Nb₂CN (P4/nmm, No. 129) (-2.4% strain along the [001] axis, no transverse cell relaxation) was studied in LDA, where its density of electronic states g(E) within roughly 0.2 eV on either side of the Fermi level equals 0.413 states/eV per atom. Re₅FeSn₂ (Amm2, No. 38) (15 GPa) was studied in PBEsol, where its V/N equals 15 Å^3/atom. WMoS₂Te₂ (P3m1, No. 156) (biaxial ε_∥ = -0.75%, (0001) plane) was studied in PBE0@PBE, where its calculated E_gap equals 1.2 eV. A 2D form of LiGaSSe was studied in r2SCAN+D3(BJ) (remark: doubtful: the cell's symmetry or starting geometry may have kept it from a lower structure), where its E_vac − E_F equals 6.7 eV. Within HSE06@PBE, Sr2HfSnO6 (P4/mmm) (at 4 GPa) is found to have a calculated minimum direct band gap of 4.786 eV. CaHfO₂S (P4/mmm, No. 123) (6 GPa) was studied in SevenNet-l3i5 (machine-learned potential) (remark: without LO-TO splitting), where its highest phonon wavenumber at q = 0 (without LO–TO splitting) equals 543 cm-1. In3PAsSb (Cm) was studied in PBEsol, where its a-axis lattice constant equals 14.45 Å, its lattice constant b equals 4.354 Å, its lattice parameter c equals 6.157 Å, its calculated density equals 5.420 g/cm3, its mean distance to the closest neighbouring atom equals 2.611 Å and its β (conventional cell) equals 115.2 deg. Sr₂RuNbO₆ (P4/mmm, No. 123) was studied in PBE (remark: doubtful), where its density of electronic states g(E) within roughly 0.2 eV on either side of the Fermi level equals 0.264 states/eV per atom, its spin polarization ratio near the Fermi energy equals -34.93 % and its largest on-site spin moment equals 0.838 μB. YNbO₄ (Cmmm, No. 65) was studied in PBEsol, where its a-axis lattice constant equals 6.891 Å, its lattice constant b equals 7.091 Å, its lattice parameter c equals 3.215 Å, its calculated density equals 5.196 g/cm3, its mean distance to the closest neighbouring atom equals 2.018 Å and its d_min(O–first shell) equals 1.938 Å. When YNbO4 (C2/c) is measured, the density is 5.52 g/cm³. V₄CoAs (P4/mcc, No. 124) was studied in PBE, where its total magnetic moment per atom equals 0.0 μB/atom. Within SevenNet-l3i5 (machine-learned potential), Cu₂InAlTe₄ (I4̄, No. 82) (remark: without LO-TO splitting) is found to have a highest phonon wavenumber at q = 0 (without LO–TO splitting) of 280 cm-1. Within SevenNet-l3i5 (machine-learned potential), CrMoN₂ (P3̄m1, No. 164) is found to have a G_H of 117.2 GPa, a modulus of elasticity (Hill average) of 308.1 GPa, an elastic stiffness constant C11 of 385.3 GPa, an elastic stiffness constant C12 of 196.9 GPa, an elastic stiffness constant C13 of 179.6 GPa and an elastic stiffness constant C33 of 675.0 GPa. Within PBE+D3(BJ), Mo₄S₄Se₃Te (P3m1, No. 156) is found to have a formation energy from the elements of -0.8 eV/atom. Within PBE, Mg₈Ni₄C (Fd3̄m, No. 227) is found to have a largest on-site spin moment of 0.000 μB. Ga₃InP₄ (R3m, No. 160) was studied in MACE-MPA-0+D3(BJ) (machine-learned potential), where its formation energy from the elements equals -0.3 eV/atom. Within PET-OMAD-S (machine-learned potential), ZrTi3Si3Ge (Pm) is found to have a B_0 of 138 GPa.